Computed values

Compound; Space group; Case; Theory; Remark; Result; expt.
KNdBe₄P₄(0001) surface; #164; -; r²SCAN; -; surface energy γ 0.64 J m-2; -
Mg₄Rh₄Pd₃P₆; #223; -; r²SCAN; -; net magnetization 0.00 μB/atom; -
TlSc₂InSe₄(0001) surface; #166; another cut; r2SCAN+rVV10; may be polar; surface energy γ 0.65 J m-2; -
ZrTc₂Sb(110) surface; #225; -; RPBE; -; non-dissociative N₂ adsorption energy with the RPBE functional -1.45 eV; -
Rh(HF₂)₃; #148; -; r2SCAN+rVV10; -; net magnetization 0.00 μB/atom; -
Th₃Si(221) surface; #221; -; GGA-PBE; -; surface energy γ 1.01 J m-2; -
AcPaO₄(101̄4) surface; #166; -; r2SCAN+rVV10; -; surface energy γ 0.91 J m-2; -
LiVO₃·H₂O; #4; -; r²SCAN; -; net magnetization 0.00 μB/atom; -
Ho2NiBi2; P-4m2; -; r²SCAN; 4f moments left out; net magnetization 0.00 μB/atom; -
Ba₄Bi₃; #220; -; GGA-PBE; -; "crystallographic density Dx 6.37 g/cm3; ΔE vs. competing phases 15 meV per atom; E_coh per atom 3.10 eV/atom; N(EF) 1.09 per eV per atom"; -
NiCu₂Zn₃; #123; partner: MgO(001); a learned potential, on a structure that it relaxed and DFT didn't; -; Wad on MgO(001) (MLIP energies and relaxed geometry, no DFT relaxation) 1.16 J m-2; -
ScBeAlC₂; #10; -; r²SCAN; -; net magnetization 0.00 μB/atom; -
ReB2-type tungsten diboride; -; -; r²SCAN; -; "crystallographic density Dx 11.93 g/cm3; E_coh per atom 7.15 eV/atom; N(EF) 0.107 per eV per atom"; WB2 (hexagonal): density 12.75 g/cm³
PdP2H2; P21/c; -; HSE; -; computed smallest valence-to-conduction band separation at the same k-point 2.18 eV; -
cation-first AlSb/GaInPAs interface with GaInPAs under +0.9% strain; -; -; GGA-PBEsol; -; barrier strain magnitude 5.53 %; -
CaNi₂; #191; -; r²SCAN; -; "crystallographic density Dx 4.92 g/cm3; ΔE vs. competing phases 112 meV per atom; E_coh per atom 3.81 eV/atom; N(EF) 0.74 per eV per atom"; -
Cs₄Li₃F₇; #15; -; r²SCAN; -; "hole polaron level depth (ε_pol − E_VBM) 4.77 eV; self-trapping energy EST of a hole 1.61 eV"; -
Ac₃Au₂Si₂; #71; -; r²SCAN; -; net magnetization 0.00 μB/atom; -
DyMgNi₄(111) surface; #216; -; PET-MAD (on structures that it relaxed, not DFT); -; "N₂ dissociation barrier starting from the gas-phase molecule, with energies and relaxed structures from a machine-learned interatomic potential 0.22 eV; energy barrier for N₂(ads) dissociation from a machine learning force field (MLFF), with structures optimised by the same model 1.55 eV"; -
Ni₂TiAl; #225; -; r²SCAN; -; "crystallographic density Dx 6.39 g/cm3; ΔE vs. competing phases -53 meV per atom; E_coh per atom 5.03 eV/atom; N(EF) 0.83 per eV per atom"; density 6.38 g/cm³ (DO3)
TaSeS; #160; -; r2SCAN+rVV10; -; "crystallographic density Dx 7.74 g/cm3; N(EF) 0.523 per eV per atom"; -
Sc₂Sb; #129; -; GGA-PBE; -; net magnetization 0.11 μB/atom; -
tetragonal yttrium oxide chloride(001) surface; -; -; band alignment in G0W0 (on r2SCAN's bands); -; "IP (G0W0) 8.99 eV; EA (G0W0, most stable surface) 1.78 eV"; -
Ag–0.15% Sn with a grain size of 25 nm and Σ5(310) grain boundaries; -; -; PBE segregation energy in McLean's isotherm; -; residual solute content in the grains 0.107 at%; -